amorphous InGaZnO4 of low density (5.53 g/cm³), Zn atom (bonded to 3 O at 1.79 to 1.93 Å), defect-free, quenched sample 3
functional: r²SCAN with semicore states
remark: such values missed their lab check; a learned potential made the glass
⁶⁷Zn NQCC (C_Q): 52.8 MHz